DFT results

1. MgZrRuRh (F$\bar{4}$3m): GGA-PBEsol average DOS within approximately ±0.4 eV of the Fermi level 0.550 states/eV per atom
2. SnSSe (Pm): rev-vdW-DF2 relative energy vs. Pmn21 ordering 4.985 meV per atom